Computed values

compound	symmetry	system	theory	remark	result
KHCl2	P21/m	-	r²SCAN+rVV10	-	lowest optical phonon at the zone centre (negative if imaginary) 42.59 cm⁻¹
C4H6Cl10Si4	P-1	at 2 GPa	PET-OMAD-S+D3(BJ) (machine-learned potential)	-	lowest optical phonon at the zone centre (negative if imaginary) 57.52 cm⁻¹
GdBi2O4Cl	P4/mmm	-	DFT-PBEsol	-	lowest optical phonon at the zone centre (negative if imaginary) 55.38 cm⁻¹
Hg3Mg3SSe5	P3m1	-	PET-MAD-S 1.6 (machine-learned potential)	-	lowest optical phonon at the zone centre (negative if imaginary) 20.73 cm⁻¹
BeCu2GeSe4	I-42m	-	PET-OMAD-S (machine-learned potential)	-	lowest optical phonon at the zone centre (negative if imaginary) 83.77 cm⁻¹
In2O2Te	I4/mmm	-	SevenNet-0 (machine-learned potential)	-	lowest optical phonon at the zone centre (negative if imaginary) -85.70 cm⁻¹
LiGaSe2	P-4m2	-	DFT-PBEsol	-	lowest optical phonon at the zone centre (negative if imaginary) 72.68 cm⁻¹
ZrCrGe	I4/mmm	-	MACE-MPA-0 (machine-learned potential)	not the ground state	lowest optical phonon at the zone centre (negative if imaginary) -39.92 cm⁻¹
YCo2As2	I4/mmm	-	DFT (LDA)	-	lowest optical phonon at the zone centre (negative if imaginary) 126.6 cm⁻¹
Nb6MoCo5	Immm	-	SevenNet-0 (machine-learned potential)	-	lowest optical phonon at the zone centre (negative if imaginary) -132.7 cm⁻¹
UAuAs2	P4/nmm	-	PET-OMat-S (machine-learned potential)	-	lowest optical phonon at the zone centre (negative if imaginary) 40.60 cm⁻¹
Pb3Sn2O7	R-3c	-	DFT-PBEsol	-	lowest optical phonon at the zone centre (negative if imaginary) -36.12 cm⁻¹
C12H12S4	P21/c	at 1 GPa	PET-MAD-S 1.6+D3(BJ) (machine-learned potential)	-	lowest optical phonon at the zone centre (negative if imaginary) 20.42 cm⁻¹
Mg6TiO8	Fm-3m	-1% [001] uniaxial strain	DFT-PBEsol	-	lowest optical phonon at the zone centre (negative if imaginary) 188.9 cm⁻¹
MnNi5	Cmmm	-	PET-OMat-S (machine-learned potential)	-	lowest optical phonon at the zone centre (negative if imaginary) 181.7 cm⁻¹
Ba2CN2H2	P-3m1	-	AM05	-	lowest optical phonon at the zone centre (negative if imaginary) 45.56 cm⁻¹
Pd2In3Bi	Fmm2	-	DFT-HSE06	-	lowest optical phonon at the zone centre (negative if imaginary) 67.12 cm⁻¹
Rb3KCd2Pb2	Pm	-	DFT-r2SCAN	-	lowest optical phonon at the zone centre (negative if imaginary) 34.67 cm⁻¹
AgZr3C2	P63/mmc	-	PET-OMat-S (machine-learned potential)	-	lowest optical phonon at the zone centre (negative if imaginary) 33.25 cm⁻¹
C4H7I2NS2	Cc	-	DFT-PBEsol	-	lowest optical phonon at the zone centre (negative if imaginary) 20.42 cm⁻¹; mean electronic relative permittivity 3.874; long-wavelength refractive index (mean over directions) 1.968
Cu3In4	C2/m	-	SevenNet-0 (machine-learned potential)	-	lowest optical phonon at the zone centre (negative if imaginary) 59.73 cm⁻¹
PuRu	Pm-3m	+2.4% [110] uniaxial strain	DFT-r2SCAN	doubtful	lowest optical phonon at the zone centre (negative if imaginary) 123.8 cm⁻¹
IrSnS4	P2/m	-	rVV10	-	lowest optical phonon at the zone centre (negative if imaginary) 82.92 cm⁻¹
SbGaO2S	P4mm	-	DFT (LDA)	-	lowest optical phonon at the zone centre (negative if imaginary) 100.6 cm⁻¹